Calculated properties

* CaCuIn2 [Cmcm], (130) surface: r2SCAN surface energy 0.8 J/m²
* Mg2CoZn3 [R-3m], (01-12) surface: r2SCAN surface energy 1.3 J/m²